Simulation summary

Ge<sub>3</sub>S<sub>4</sub>Te<sub>2</sub> in P3m1, with the lattice vectors of Sn<sub>3</sub>S<sub>4</sub>Te<sub>2</sub> by rVV10 (remark: without LO-TO splitting) -> highest zone-center phonon 280 cm-1
ordered Ba<sub>0.5</sub>Ca<sub>0.5</sub>O in P6<sub>3</sub>/mmc by r²SCAN+D3(BJ)-ATM -> lowest optical phonon at the zone centre (negative if imaginary) 69.68 cm⁻¹, mean electronic relative permittivity 3.984, long-wavelength refractive index (mean over directions) 1.996, birefringence (extraordinary less ordinary index) 0.008